First-principles data

revPBE predicts that nitrogen incorporated on the oxygen sublattice (N<sub>O</sub>) in InCu<sub>3</sub>O<sub>2</sub> (space group R-3m, No. 166) (1 of 8 replaced) (remark: doubtful: it includes the strain energy of another functional's geometry) has an energy of substitution of 2.40 eV.